diffusion of the Ru self-interstitial along the Σ7 (321)[-111] symmetric tilt grain boundary in CsCl-type RuAl by PBEsol (remark: not checked against measurements; may depend on the cell's width) => migration energy barrier in the [1$\bar{4}$5] direction 1.66 eV, lowest activation energy for migration along the boundary minus that in the bulk 0.34 eV, migration barrier in the easiest direction minus the bulk's, plus the segregation energy -3.30 eV
4H-SiC (space group P63mc), O migration by the vacancy mechanism, path: the lowest for long-range travel within one plane, on C's site, paired with a vacancy of C, charge +2 by HSE06 (remark: not checked against measurements) => migration energy 4.26 eV
titanium diboride (TiB$_{2}$) (space group P6/mmm), W diffusion via vacancies, substituting for Ti, as a complex with a vacant Ti site by r²SCAN (remark: not checked against measurements; activation energies built on it missed their lab check) => E$_{m}$ in the (001) plane 7.75 eV, E$_{m}$ (3D), upper bound 10.13 eV, highest saddle-point energy for solute jumps, relative to the most stable solute–vacancy pair 7.75 eV
titanium trialuminide (Al$_{3}$Ti) (space group I4/mmm), Ti_Al-V_Al pair, Strukturbericht D0_22 by RPBE (remark: the same calculation in r2SCAN missed its lab check on diffusion in compounds; its lowest form is Ti vacancy plus 2 × Ti on Al's site; uses lower magnetic states in which it wasn't relaxed) => basal-plane migration energy 1.37 eV, activation energy for diffusion in the basal plane (formation + migration), stoichiometric crystal at 300 °C 4.33 eV, E$_{sp}$ − E$_{unrec}$ (⊥ c), saddle point minus unreconstructed defect 1.12 eV, activation energy for migration along [001] 1.79 eV, E$_{a}$ of diffusion along [001], formation energy included, stoichiometric material at 300 °C 4.76 eV, migration barrier along the c axis relative to the lowest metastable state on the path 1.55 eV